Calculated properties

Crystal; System; Theory; Remark; Result
Mo(110)-supported Sb5 cluster; lowest form found, unreacted with the surface; DFT (PBEsol); "the same calculation in r2SCAN+rVV10 missed its lab check; a much lower form may have been missed; a larger cell may hold a lower, longer shape"; "energy gain per atom on clustering of isolated adatoms (positive if clustering is favorable) -0.15 eV; dissociation energy for loss of one atom as an isolated adatom 0.01 eV; binding energy per atom relative to free atoms (positive = bound) 4.88 eV; binding energy relative to separate adsorbed clusters of 3 and 2 atoms (positive if bound) -0.27 eV"
a-Al2O3 with an OH site density of 7.2 sites/nm²; reaction O-H* + SiHCl3 → O-SiHCl2* + HCl, 1.11 nm² cell; ωB97M-V//r2SCAN+rVV10; "r2SCAN+rVV10 missed its lab check on barriers; one patch of a glass that a learned potential made; other bonds change too; the slab has a lower form"; energy of the transition state with respect to the separated reactants -0.97 eV
H-covered Ir(100) at a coverage of 10.2 H atoms/nm², starting from the clean surface; reaction H(g) → H(surface), 1.18 nm² cell; RPBE//r2SCAN+rVV10; r2SCAN+rVV10 missed its lab check; coverage-averaged reaction energy, 0 → this coverage -2.81 eV
Hf(NEtMe)4 adsorbed on Si(100)-(2×1), with one H on each dimer atom; coverage 0.42 per nm², intact; ωB97M-V//r2SCAN+rVV10; not checked against measurements; adsorbate binding energy E_b (more negative = stronger binding) -0.89 eV